Task: estimate the r2SCAN+rVV10 result for dicarbonyl(cyclopentadienyl)cobalt adsorbed on clean (110) surface of molybdenum (1.12 nm² of surface per supercell) (remark: a structure isn't fully relaxed; the adsorbed molecule has a nearly broken bond).
Answer: d(Co_ads–Mo_surf), shortest 2.43 Å, d(C_ads–Mo_surf), shortest 2.07 Å, d(O_ads–Mo_surf), shortest 2.17 Å, largest relative Co–C bond length change (elongation) in the adsorbed molecule 80 % and net Bader charge of the adsorbed molecule -3.20 e